DFT results

[r²SCAN+rVV10] SiO2(101) (α-cristobalite, 4.9 single silanols/nm²), reaction O-WF5* + glycol → O-WF4(OCH2CH2OH)* + HF (co-reactant's ligand exchange; following O-H* + WF6 → O-WF5* + HF; the grafted W is bonded to one O of the surface), 1.63 nm² cell (remark: this method missed its lab check on barriers): intrinsic activation energy (adsorbed state to transition state) = 0.70 eV, relative energy of the TS (separated reactants = 0) = -0.40 eV, activation barrier for the reverse reaction, starting from the adsorbed products = 0.70 eV